Calculated properties

Crystal & Symmetry & System & Theory & Remark & Result \\
\hline
rhombohedral Ni$_3$Pd & No. 166 & - & LDA & - & density of states within about 0.2 eV of the Fermi level 1.662 states/eV per atom; mean Fermi velocity 2.549 10⁵ m/s; spin polarisation near the Fermi level -76.81 %; largest spin moment on one atom 0.734 μB \\
trigonal ordered Zr$_{0.5}$Ti$_{0.5}$Te$_2$ & No. 164 & - & GGA-PBE & - & density of states within about 0.2 eV of the Fermi level 0.398 states/eV per atom \\
ZrTaCSi & R3m & on the lattice of TiTaCSi & r²SCAN & - & density of states within about 0.2 eV of the Fermi level 0.498 states/eV per atom; mean Fermi velocity 5.257 10⁵ m/s \\
rhombohedral GeGaSbTe$_4$ & No. 160 & - & rev-vdW-DF2 & doubtful & density of states within about 0.2 eV of the Fermi level 0.654 states/eV per atom \\
rhombohedral MoNb$_3$O$_6$ & No. 146 & - & LDA & - & density of states within about 0.2 eV of the Fermi level 0.625 states/eV per atom \\
tetragonal Nb$_2$HfN$_3$ & No. 139 & - & rev-vdW-DF2 & - & density of states within about 0.2 eV of the Fermi level 0.294 states/eV per atom \\
TiWCo4 & F-43m & +0.75% biaxial strain in the (111) plane & GGA-PBE & - & density of states within about 0.2 eV of the Fermi level 1.607 states/eV per atom; spin polarisation near the Fermi level -17.13 %; largest spin moment on one atom 0.496 μB; energy relative to the unstrained cell 1.739 meV/atom; mean in-plane stress, positive in tension 3.311 GPa \\
trigonal InAgOS & No. 156 & - & GGA-PBEsol & - & density of states within about 0.2 eV of the Fermi level 0.398 states/eV per atom; mean Fermi velocity 2.974 10⁵ m/s \\